hexagonal BaMo<sub>3</sub>Te<sub>3</sub> [P6<sub>3</sub>/m] by PBEsol => density of states within about 0.4 eV of the Fermi level 0.553 states/eV per atom, shear modulus (Hill average) 32.37 GPa, Young's modulus (Hill average) 81.56 GPa, elastic constant C11 72.50 GPa, elastic constant C12 35.12 GPa, elastic constant C13 35.26 GPa
hexagonal As<sub>3</sub>GeRh<sub>6</sub>Sr [P-6m2] by revTPSS => density of states within about 0.4 eV of the Fermi level 0.467 states/eV per atom
Ti5Al2C2N [R-3m] by PBEsol => density of states within about 0.4 eV of the Fermi level 0.386 states/eV per atom
rhombohedral Mg<sub>3</sub>Zr<sub>2</sub> [R-3m], Ti<sub>Zr</sub>, 1 in 14 by r2SCAN => density of states within about 0.4 eV of the Fermi level 0.710 states/eV per atom
YSi2 [P6/mmm], Ir substituting for Si, 3.12% Ir by PBEsol => density of states within about 0.4 eV of the Fermi level 0.474 states/eV per atom
tetragonal Ga<sub>5</sub>Ti<sub>2</sub> [P4/mbm], Ga<sub>Ti</sub><sup>0</sup>, 42-atom cell by mBEEF => density of states within about 0.4 eV of the Fermi level 0.489 states/eV per atom
cubic CrNi<sub>3</sub>Te<sub>4</sub> [P-43m], Cr<sub>Te</sub><sup>0</sup>, 32-atom cell by PBEsol => density of states within about 0.4 eV of the Fermi level 0.777 states/eV per atom, spin polarisation near the Fermi level 2.99 %, net spin moment of the cell 9.761 μB, largest spin moment on one atom 3.630 μB
trigonal Al<sub>2</sub>Fe<sub>3</sub>Si [P-3m1] by LDA => density of states within about 0.4 eV of the Fermi level 0.974 states/eV per atom, spin polarisation near the Fermi level -10.55 %, largest spin moment on one atom 0.152 μB
tetragonal AlMoNbTi [P4mm], Si<sub>Al</sub>, 1 in 8 by r2SCAN => density of states within about 0.4 eV of the Fermi level 0.520 states/eV per atom
La8Sn5P [I-4], Pb substituting for Sn (site 1 of 2), 1 in 10 by r2SCAN => density of states within about 0.4 eV of the Fermi level 0.660 states/eV per atom
monoclinic AgCu<sub>8</sub>Pt<sub>3</sub> [C2/m] by r2SCAN => density of states within about 0.4 eV of the Fermi level 0.392 states/eV per atom
rhombohedral Mo<sub>3</sub>Ta<sub>4</sub> [R3m] by v2-sregTM => density of states within about 0.4 eV of the Fermi level 0.841 states/eV per atom